Task: estimate the r2SCAN result for sodium sulphate-III.
Answer: shear modulus 27.3 GPa, Young's modulus 69.1 GPa, Poisson ratio 0.27, density 2.74 g/cm³, hydrostatic bulk modulus 48.7 GPa and universal anisotropy index 0.53
When Na2SO4 (Cmcm) is measured, the density is 2.697 g/cm³ (III, 298 K). When Na2SO4 (thenardite, Fddd) is measured, the shear modulus is 22.3 GPa (single crystal, 298 K, isotropic aggregate value) and the bulk modulus is 43.4 GPa (single crystal, 298 K, adiabatic).